Q: What does MACE-MPA-0 (machine-learned potential) give for the rubidium tantalum niobium oxide Rb<sub>2</sub>TaNbO<sub>6</sub> [Imm2, orthorhombic]?
A: The volume is 14.1 Å³/atom.

Task: estimate the HSE result for the iridium palladium arsenide IrPd<sub>5</sub>As [P4/mmm, tetragonal] (remark: doubtful: it includes the strain energy of another functional's geometry).
Answer: formation energy -0.17 eV/atom